Calculated properties

Compound & Space group & System & Functional & Remark & Result \\
\hline
isolated Ni atom dissolved in a-SiOC (9% C, no H) & - & charge state q = 0, arithmetic mean over cells & r2SCAN & the glass is a bond-switching model & Bader net charge q_B of Ni at the top of the migration barrier 0.02 e; total spin magnetic moment at the top of the migration barrier 0.0 μ_B; d_NN(Ni) at the migration transition state 1.90 Å; glass strain energy at the top of the migration barrier 2.07 eV \\
excess Ni atom in non-crystalline InGaZnO4 & - & charge state q = +3, arithmetic mean over cells & r2SCAN & a learned potential made the glass & Q_Bader(Ni) at the initial minimum of the migration path 1.41 e; N↑ − N↓ in the initial state of migration 1 μ_B; nearest-neighbour distance of Ni in the initial state of migration 1.83 Å; initial-state strain energy of the glass matrix for migration 5.13 eV \\
bare (111)-oriented nickel surface & - & surface Ni atom (bonded to H and 9 Ni, and to C of the adsorbate; level with the adsorbate-free surface's top heavy atom; one of 2 alike) beside the adsorbed product of the step ZnEt2 → ZnEt* + Et*, adsorbed at an areal density of 1.20/nm² & r2SCAN on r2SCAN+rVV10 geometries & the product may have lower forms & ground-state partial charge on Ni from Bader analysis 0.10 e; q_Bader(Ni) with the core hole (hole charge included) 0.24 e; ground-state μ_spin(Ni) 0.69 μ_B; spin magnetic moment localised on the nickel site with the core-level vacancy present -0.04 μ_B \\
cubic ZrC & No. 225 & point defect Ni_i & r2SCAN & - & net Bader charge of nickel -0.02 e; magnetic moment on the Ni atom 0 μ_B; Ω_rel 14.6 Å3; minimum Ni-C distance 2.04 Å; minimum Ni-Zr distance 2.29 Å \\
cubic Au & No. 225 & point defect Ni_Au & r2SCAN & - & net Bader charge of nickel 0.49 e; magnetic moment on the Ni atom 0.24 μ_B; Ω_rel -6.3 Å3; minimum Ni-Au distance 2.85 Å \\
(101)-oriented α-cristobalite SiO2 with a single-silanol surface concentration of 4.9 × 10¹⁴ cm⁻² & - & Ni atom (in HNiS; bonded to S, and to 2 O of the surface) of the adsorbed product of the step O-Ni(C5H5)* + H2S → O-Ni(SH)* + CpH (earlier: NiCp2 binds at O-H and loses Cp as CpH), adsorbed at an areal density of 0.61/nm² & r2SCAN on r2SCAN+rVV10 geometries & the product may have lower forms & ground-state partial charge on Ni from Bader analysis 1.01 e; ground-state μ_spin(Ni) 1.57 μ_B \\
excess Ni atom in non-crystalline Y2O3 & - & charge state q = +1, arithmetic mean over cells & r2SCAN & a learned potential made the glass & Q_Bader(Ni) at the initial minimum of the migration path 0.56 e; N↑ − N↓ in the initial state of migration 1 μ_B; nearest-neighbour distance of Ni in the initial state of migration 1.87 Å; initial-state strain energy of the glass matrix for migration -0.91 eV \\